crystal, system, functional, remark, ionization rate constant Kiz for Maxwellian electrons at Te = 2 eV [m³/s], ionization rate constant Kiz for Maxwellian electrons at Te = 3 eV [m³/s], ionization rate constant Kiz for Maxwellian electrons at Te = 5 eV [m³/s], ionization rate constant Kiz for Maxwellian electrons at Te = 10 eV [m³/s]
gaseous Zn(iBu), name: isobutylzinc, binary-encounter-Bethe (BEB) theory on Hartree-Fock orbitals with an ωB97M-V threshold, not checked against measurements, 8.7e-16, 4.6e-15, 2.3e-14, 1e-13
gaseous CrO2(OH), name: hydroxodioxochromium, binary-encounter-Bethe (BEB) theory on Hartree-Fock orbitals with an ωB97M-V threshold, not checked against measurements; its ionization threshold is unsure; Hartree-Fock's electronic state may differ from DFT's, 4.4e-17, 5.2e-16, 4.7e-15, 3.3e-14
gaseous CH3Cl, name: chloromethane, binary-encounter-Bethe (BEB) theory on Hartree-Fock orbitals with an ωB97M-V threshold, not checked against measurements, 1.2e-16, 1.1e-15, 8e-15, 4.3e-14
gaseous AuMe(CNMe), name: methyl(methyl isocyanide)gold, binary-encounter-Bethe (BEB) theory on Hartree-Fock orbitals with an ωB97M-V threshold, not checked against measurements; Hartree-Fock's electronic state may differ from DFT's, 5.2e-16, 3.6e-15, 2.1e-14, 1.1e-13
gaseous MoF3, name: molybdenum trifluoride, binary-encounter-Bethe (BEB) theory on Hartree-Fock orbitals with an ωB97M-V threshold, not checked against measurements; Hartree-Fock's electronic state may differ from DFT's, 6.4e-17, 5.8e-16, 4.6e-15, 3.1e-14
gaseous RuCl, name: ruthenium monochloride, binary-encounter-Bethe (BEB) theory on Hartree-Fock orbitals with an ωB97M-V threshold, not checked against measurements; its ionization threshold is unsure; Hartree-Fock's electronic state may differ from DFT's, 5.2e-16, 3.5e-15, 1.9e-14, 8.1e-14
gaseous AlH2Me, name: dihydrido(methyl)aluminium, binary-encounter-Bethe (BEB) theory on Hartree-Fock orbitals with an ωB97M-V threshold, not checked against measurements, 1.8e-16, 1.6e-15, 1.1e-14, 5.5e-14
gaseous MnBr2, name: manganese dibromide, binary-encounter-Bethe (BEB) theory on Hartree-Fock orbitals with an ωB97M-V threshold, not checked against measurements; its ionization threshold is unsure; Hartree-Fock's electronic state may differ from DFT's, 3.5e-16, 3e-15, 1.9e-14, 9e-14